DFT results

ordered Sn0.5Ge0.5Se0.5Te0.5 in No. 26 / HSE03 / calculated band gap Eg 0.64 eV
SnSi5Ge5C in No. 6, uniaxial [100] strain of +2%, laterally clamped / DFT-PBEsol / D(E) averaged from about 0.4 eV below to about 0.4 eV above EF 0.124 states/eV per atom / strain-induced change in total energy 3.406 meV atom⁻¹ / uniaxial stress (+ tensile, − compressive) 2.673 GPa
FeAg in No. 166, (10-10) plane strained biaxially by +1.6% / DFT (LDA) / D(E) averaged from about 0.2 eV below to about 0.2 eV above EF 1.002 states/eV per atom / Fermi velocity averaged over the Fermi surface 3.636 10⁵ m/s / spin polarization ratio near the Fermi energy -68.43 % / maximum local spin moment 2.754 μB
Sb2Te3, nanosheet, ε_biax = +3% in plane / DFT-PBE / CBM depth below vacuum 4.88 eV